At the GGA-PBE level, BeAl₂P₂S (P-6m2, #187) (same cell size and shape as BeSc₂P₂S) (remark: doubtful) shows a directional harmonic mean hole mass ⟨1/m_h*⟩⁻¹ of 0.426 m₀.

At the GGA-PBEsol level, MgBeO₂ (P3m1, #156) (remark: doubtful) shows a directional harmonic mean hole mass ⟨1/m_h*⟩⁻¹ of 1.264 m₀.

At the LDA level, Ta₂O₅ (Cmmm, #65) ((010)-plane biaxial strain: -0.5%) shows a directional harmonic mean hole mass ⟨1/m_h*⟩⁻¹ of 2.071 m₀, an elastic strain energy of 1.314 meV per atom and a direction-averaged in-plane stress σ_ip (positive for tension) of -2.781 GPa.

At the GGA-PBE level, B₂NP (R3m, #160) shows a directional harmonic mean hole mass ⟨1/m_h*⟩⁻¹ of 0.298 m₀, an isotropic shear modulus μ (Hill approximation) of 182.8 GPa, an E_Hill of 426.4 GPa, a stiffness matrix element C11 of 424.7 GPa and a stiffness matrix element C12 of 99.36 GPa.

According to vdW-DF2, W4S7Te (Cm) (-0.8% uniaxial strain along [100]) has a directional harmonic mean hole mass ⟨1/m_h*⟩⁻¹ of 0.777 m₀.

At the GFN1-xTB (tight binding) level, MgAg₆Cl₈ (Fm-3m, #225) (remark: doubtful) shows a directional harmonic mean hole mass ⟨1/m_h*⟩⁻¹ of 0.980 m₀.

At the GLLB-SC level, Ge2SSe (P21/m) (-0.8% uniaxial strain along [100]) shows a directional harmonic mean hole mass ⟨1/m_h*⟩⁻¹ of 0.500 m₀.

According to GGA-PBEsol, Na₃Cr₃GeO₈ (P2/m, #10) (uniaxial strain ∥ [010]: +1%) has a directional harmonic mean hole mass ⟨1/m_h*⟩⁻¹ of 2.973 m₀, a maximum local spin moment of 2.728 μB, an elastic strain energy of 0.830 meV per atom and a uniaxial stress (+ tensile, − compressive) of 2.754 GPa.

According to r²SCAN, Li2TaNbO6 (R3) has a directional harmonic mean hole mass ⟨1/m_h*⟩⁻¹ of 2.086 m₀.

At the GGA-PBEsol level, Sc2AsPO8 (I-4m2) (+0.75% biaxial strain in the (001) plane) shows a directional harmonic mean hole mass ⟨1/m_h*⟩⁻¹ of 2.866 m₀, an elastic strain energy of 0.816 meV per atom and a direction-averaged in-plane stress σ_ip (positive for tension) of 1.762 GPa.

At the r²SCAN level, Mg₃CdZn₂Te₆ (Pm, #6) shows a directional harmonic mean hole mass ⟨1/m_h*⟩⁻¹ of 0.335 m₀.

At the LAK level, ordered Li₂Zr₀.₅Ti₀.₅SiO₅ (P4mm, #99) ((001)-plane biaxial strain: +1.2%) shows a directional harmonic mean hole mass ⟨1/m_h*⟩⁻¹ of 1.593 m₀, an elastic strain energy of 1.851 meV per atom and a direction-averaged in-plane stress σ_ip (positive for tension) of 2.502 GPa.

According to GGA-PBEsol, Sr₃HfTi₂O₉ (Cmmm, #65) ((001)-plane biaxial strain: +2%) has a directional harmonic mean hole mass ⟨1/m_h*⟩⁻¹ of 1.299 m₀ and a direction-averaged in-plane stress σ_ip (positive for tension) of 7.114 GPa.

At the GGA-PBE level, ordered Mg₀.₂₅Cd₀.₅Zn₀.₂₅S (P3m1, #156) shows a directional harmonic mean hole mass ⟨1/m_h*⟩⁻¹ of 0.472 m₀.

At the optB88-vdW level, HfGe₃O₈ (P-42m, #111) shows a directional harmonic mean hole mass ⟨1/m_h*⟩⁻¹ of 1.681 m₀.

According to PBE+D3(BJ), Zn₂As₂O₇ (C2/m, #12) has a directional harmonic mean hole mass ⟨1/m_h*⟩⁻¹ of 1.775 m₀.

In the lab, unstrained AgBr (Fm-3m) shows a hole mass of 0.79 m_e (single crystal, polaron mass; one of two values from band anisotropy, cyclotron resonance). At the AM05 level, rock-salt AgBr ((111)-plane biaxial strain: -0.5%) (remark: doubtful) shows a directional harmonic mean hole mass ⟨1/m_h*⟩⁻¹ of 0.533 m₀.

According to r²SCAN, HfSnSi₂O₈ (P2, #3) (remark: doubtful) has a directional harmonic mean hole mass ⟨1/m_h*⟩⁻¹ of 2.482 m₀.

At the WC level, YBiO₂Te (I4mm, #107) shows a directional harmonic mean hole mass ⟨1/m_h*⟩⁻¹ of 0.371 m₀.

According to GGA-PBE, ordered Zr₀.₆Ti₀.₄O₂ (I4/mmm, #139) (at 3 gigapascals) (remark: doubtful) has a directional harmonic mean hole mass ⟨1/m_h*⟩⁻¹ of 0.651 m₀.

At the GGA-PBE level, ordered Sc₀.₅Al₀.₅N (P3m1, #156) (same cell size and shape as InAlN₂) shows a directional harmonic mean hole mass ⟨1/m_h*⟩⁻¹ of 2.894 m₀.

At the GGA-PBEsol level, Hf₃SnO₈ (C222, #21) (remark: doubtful) shows a directional harmonic mean hole mass ⟨1/m_h*⟩⁻¹ of 2.912 m₀.

At the GGA-PBE level, LaLuS₃ (P3m1, #156) shows a directional harmonic mean hole mass ⟨1/m_h*⟩⁻¹ of 0.441 m₀.

At the GGA-PBEsol level, Y₃Sc₂InN₆ (P2/m, #10) (uniaxial strain ∥ [100]: -1.5%) shows a directional harmonic mean hole mass ⟨1/m_h*⟩⁻¹ of 0.457 m₀, an elastic strain energy of 2.773 meV per atom and a uniaxial stress (+ tensile, − compressive) of -4.448 GPa.

According to GGA-PBE, ordered Ga₀.₁₂₅Al₀.₈₇₅N (P3m1, #156) (at 4.5 gigapascals) has a directional harmonic mean hole mass ⟨1/m_h*⟩⁻¹ of 0.803 m₀.

At the LDA level, CsRbPdBr5Cl (Imm2) (remark: doubtful) shows a directional harmonic mean hole mass ⟨1/m_h*⟩⁻¹ of 1.120 m₀.

According to r2SCAN+rVV10, BN (Fmm2, #42) has a directional harmonic mean hole mass ⟨1/m_h*⟩⁻¹ of 0.929 m₀.

According to GGA-PBE, Ba2InTaO6 (P4/mmm) has a directional harmonic mean hole mass ⟨1/m_h*⟩⁻¹ of 0.650 m₀.

At the LDA level, Sc₃YB₂N₆ (Cm, #8) ((100)-plane biaxial strain: -2%) (remark: doubtful) shows a directional harmonic mean hole mass ⟨1/m_h*⟩⁻¹ of 1.462 m₀.

According to GGA-PBEsol, Cs2SnGeBr6 (P4/m) (+2.4% biaxial strain in the (100) plane, other dimensions held) has a directional harmonic mean hole mass ⟨1/m_h*⟩⁻¹ of 0.057 m₀, an elastic strain energy of 6.437 meV per atom and a direction-averaged in-plane stress σ_ip (positive for tension) of 1.197 GPa.

At the GGA-PBE level, SrAl₂SnO₆ (R32, #155) (remark: doubtful) shows a directional harmonic mean hole mass ⟨1/m_h*⟩⁻¹ of 2.229 m₀.

At the GGA-PBE level, Cu₃NbSe₂S₂ (Cmm2, #35) ((001)-plane biaxial strain: +1%) shows a directional harmonic mean hole mass ⟨1/m_h*⟩⁻¹ of 0.714 m₀, an elastic strain energy of 1.093 meV per atom and a direction-averaged in-plane stress σ_ip (positive for tension) of 0.900 GPa.